Simulation summary

We ran r2SCAN+SOC + Boltzmann transport with a constant mean free path on BaZn$_5$ in Cmcm (r2SCAN-relaxed structure, c < b < a) (remark: the same calculation in r2SCAN missed its lab check) and found that its Hall carrier density at 295 K from the absolute value of the average Hall coefficient is 1.43 ×10²² cm⁻³ and its μ$_H$/λ at 295 K (mean free path λ in nm) is 2.24 cm²/(V s).
When mode I cleavage on (001) in NbAl$_3$ in I4/mmm (D022 structure, cut between atomic planes 2.14 Å apart, with Al outermost on one side and Nb and Al on the other) is calculated with r2SCAN+rVV10 on r2SCAN geometries (remark: not checked against measurements), the unrelaxed work of separation (both surfaces combined) is 5.05 J/m2 and the σ$_{max}$ of the rigid traction–separation curve (estimated at the r²SCAN peak position) is 30.6 GPa.
We ran rev-vdW-DF2 on the band of the antisymmetric N-C stretch of CH3 bonded to N (mixed with the skeletal bend at Hf bonded to three N and Si; rock of CH3 bonded to N; 3 modes per cell) at the reacting site after the step Si-H* + Hf(NMe2)4 → Si-Hf(NMe2)3* + HNMe2 on H/Si$_{0.5}$Ge$_{0.5}$(100)-(2×1) with two H per dimer (one on each atom) (1.2 nm² per periodic cell) (remark: one random arrangement of the alloy; the product may have lower forms) and found that its intensity-weighted ⟨ν̃_harm⟩ is 1155 cm-1.
When a lone hydrogen adatom on otherwise adsorbate-free β-Si$_3$N$_4$(0001) is calculated with transition-state theory on rev-vdW-DF2 with r2SCAN+rVV10's prefactor (remark: the same calculation in r2SCAN+rVV10 missed its lab check on barriers; the surface is metastable, as it has a lower form), the adatom hop rate per path along the easy diffusion direction at 25 °C is 3.7e-22 s⁻¹, the adatom hop rate per path along the easy diffusion direction at 100 °C is 3.3e-15 s⁻¹, the adatom hop rate per path along the easy diffusion direction at 250 °C is 3e-07 s⁻¹ and the adatom hop rate per path along the easy diffusion direction at 400 °C is 0.0079 s⁻¹.